DFT results

- 1L GaTe in contact with PtTe2: r2SCAN+rVV10 with HSE06 band edges (remark: this method failed a lab check: a barrier's change between two contacts, against spectra) n-type barrier height 0.814 eV, p-type barrier height 1.31 eV
- B2 YAg (110) on a cubic La2O3 (110) substrate: r2SCAN+rVV10 with HSE06 band edges (remark: this method failed a lab check: a barrier's change between two metals on one substrate) n-type barrier height 0.403 eV, p-type barrier height 4.51 eV
- IrO2/Si (111): r2SCAN with HSE06 band edges (remark: this method failed a lab check: a barrier's change between two nitrides or other such compounds on Si or Ge) n-type barrier height 0.565 eV, p-type barrier height 0.554 eV
- fcc Al (111) on a chalcopyrite AgGaTe2 (101) substrate: r2SCAN+rVV10 with HSE06 band edges (remark: this method failed a lab check: a barrier's change between two metals on one substrate) n-type barrier height 0.452 eV, p-type barrier height 0.607 eV
- cubic Ir (111) on a cubic K2SnCl6 (111) substrate: r2SCAN+rVV10 with HSE06 band edges (remark: this method failed a lab check: a barrier's change between two metals on one substrate) n-type barrier height 0.104 eV, p-type barrier height 3.59 eV
- Ir (111)/fluorite-structured SrF2 (111) interface: r2SCAN+rVV10 with HSE06 band edges n-type barrier height 4.23 eV
- Ag (001)/baryte-structured BaSO4 (100) interface: r2SCAN+rVV10 with HSE06 band edges n-type barrier height 3.14 eV
- Fm-3m Au(111) on R-3m Sr3P2O8(0001): r2SCAN+rVV10 with HSE06 band edges (remark: this method failed a lab check: a barrier's change between two metals on one substrate) n-type barrier height 5.78 eV, p-type barrier height 1.75 eV
- Im-3m Ta(110) on Pca21 Bi2MoO6(100): r2SCAN+rVV10 with HSE06 band edges (remark: this method failed a lab check: a barrier's change between two metals on one substrate) n-type barrier height 0.200 eV, p-type barrier height 2.85 eV
- Ru (0001)/rutile-structured MgF2 (110) interface: r2SCAN+rVV10 with HSE06 band edges n-type barrier height 3.16 eV
- δ-NbN (100) on a rhombohedral CaGa2As2 (11-20) substrate: r2SCAN+rVV10 with HSE06 band edges (remark: this method failed a lab check: a barrier's change between two metals on one substrate) n-type barrier height 0.833 eV, p-type barrier height -0.430 eV
- Rh2Si/Si (110): r2SCAN with HSE06 band edges n-type barrier height 0.566 eV, p-type barrier height 0.553 eV